compound	symmetry	functional	CIE L*	redness (a*)	colour coordinate b*	C* (CIELAB color)
monoclinic AgZn2GaAl	#11	r2SCAN	88	0.00	0.00	0.00